reaction Mo(CH2CHCH2)Cp(CO)2* → Mo(CH2CCH2)Cp(CO)2* + H* on Mo(321) precovered with 10.8 O per nm², 1.67 nm² cell; r2SCAN+rVV10//rev-vdW-DF2 (remark: the same calculation in rev-vdW-DF2 missed its lab check on clean surfaces' barriers; an adsorbed state may be short-lived; it may split as it lands); forward activation barrier from the adsorbed reactant 1.29 eV
reaction Ru(Me-amd)2(CO)2* → Ru(Me-amd)2(CO)* + CO* on Ru(10-15) precovered with 1.8 Me-amd per nm², 1.69 nm² cell, Me-amd: N,N'-dimethylacetamidinate; rev-vdW-DF2 (remark: this method missed its lab check on clean surfaces' barriers); forward activation barrier from the adsorbed reactant 0.48 eV